Compound; Symmetry; Case; Method; Remark; Result
Hf2AlN MAX phase; P6_3/mmc; -; hybrid DFT (HSE06); -; net spin moment 0.0 μ_B/atom
Tc3Ni7; C2/m; -; DFT (r2SCAN); -; bulk modulus 231 GPa
Ti3Co20B6; Fm-3m; compare: mixture; RPBE against the same mixture relaxed again; -; ΔE_RPBE vs. competing-phase mixture 4 meV per atom
Li6AuSn; R-3m; -; r²SCAN+rVV10; -; "shear modulus 19 GPa; Young modulus 48 GPa"
GdV2O4; Imma; -; hybrid DFT (HSE06); -; "calculated Eg (direct) 1.35 eV; density ρ 6.68 g/cc; ΔE vs. competing phases 63 meV per atom"
Mg3In2Ge3; Pnma; (201) surface; DFT (r2SCAN); -; vacuum work function 4.3 eV
β′-MoO3; P21/c; -; DFT (r2SCAN); no self-trapped carrier was found; electron self-trapping energy 0.00 eV
Ba2PbBi2; Immm; -; r²SCAN+rVV10; -; "density ρ 7.75 g/cc; ΔE vs. competing phases 1 meV per atom; cohesive energy 3.41 eV atom⁻¹; electronic density of states at the Fermi level N(EF) 0.38 per eV per atom"
RbKO; R-3m; -; vdW-DF3-opt2; -; volume per atom 23 Å3/atom
SnGe2As3; C2/m; temperature: 300, mass of: Sn, mass: 72.6; Boltzmann equation in r²SCAN+rVV10, with Sn's mass set to 72.6; -; "Tr(κph)/3 at room temperature from the phonon Boltzmann equation at the r2SCAN level, with one atomic species assigned a different mass 11.61 W/m·K; lattice thermal conductivity along the most conductive direction at room temperature (BTE, r2SCAN, atomic mass of one element changed) 22.51 W/m·K; minimum over directions of the lattice thermal conductivity κl at room temperature from r2SCAN Boltzmann transport with mass substitution on one element 2.30 W/m·K; ratio of maximum to minimum directional lattice thermal conductivity at room temperature from the Boltzmann transport equation with r2SCAN and an altered atomic mass for one element 9.80; mean phonon thermal conductivity of the isotopically pure crystal at room temperature from the Boltzmann transport equation in r2SCAN, with the mass of one element altered 12.06 W/m·K; mean phonon Γ/ω at room temperature (r2SCAN BTE, atomic mass of one species altered) 0.52 %"
Tl2ZrBr6; R-3; -; r²SCAN+rVV10; -; "density ρ 5.69 g/cc; ΔE vs. competing phases 5 meV per atom; cohesive energy 3.53 eV atom⁻¹"
Gd2WO6; P2_12_12_1; -; r²SCAN+U; -; volume per atom 13 Å3/atom
Gd3InTa12O36(110) slab; Cm; -; DFT (r2SCAN); -; specific surface energy 1.2 J m-2
AuHf12Sn3O32; P1; -; DFT (r2SCAN); -; "shear modulus 79 GPa; Young modulus 207 GPa"
ZrP2; Pnma; -; r²SCAN+rVV10; -; net spin moment 0.0 μ_B/atom
defect chalcopyrite zinc gallium selenide; -; -; DD-RSH-CAM with spin-orbit coupling; -; calculated DD-RSH-CAM minimum direct gap minus fundamental gap 0.00 eV
olivine-type calcium orthogermanate; -; -; DFT (r2SCAN); -; "shear modulus 48 GPa; Young modulus 123 GPa"
ZnZr6N4; Cmcm; -; DFT (r2SCAN); -; bulk modulus 194 GPa
orthorhombic lanthanum yttrium oxide; -; -; r²SCAN+rVV10; -; "elongation ratio of the Wulff shape 1.01; flatness of the Wulff polyhedron 1.05; area-averaged γ of the equilibrium crystal shape (ECS) 1.35 J m-2; formation energy at a particle size of 5 nm -3.655 eV atom⁻¹; degree of sphericity of the equilibrium crystal habit 0.936"
Ta5Ni; C2/m; (40-1) surface, no spin; DFT (r2SCAN); -; specific surface energy 2.8 J m-2
AgZn18W17N36; P-6m2; -; DFT (r2SCAN); the magnetic order is undecided; net spin moment 0.0 μ_B/atom
BaHgGeTe4; Ama2; -; r²SCAN+rVV10; -; bulk modulus 27 GPa
IrCuAl2; Cmme; -; r²SCAN+rVV10; -; "elongation ratio of the Wulff shape 1.08; flatness of the Wulff polyhedron 1.1; fractional area of the dominant set of symmetry-equivalent faces on the Wulff polyhedron 34 %; area-averaged γ of the equilibrium crystal shape (ECS) 2.16 J m-2; formation energy at a particle size of 5 nm -0.479 eV atom⁻¹; degree of sphericity of the equilibrium crystal habit 0.95"
Y2In; Pnma; NM calculation; DFT (r2SCAN); -; "density ρ 5.63 g/cc; cohesive energy 4.03 eV atom⁻¹; electronic density of states at the Fermi level N(EF) 0.984 per eV per atom"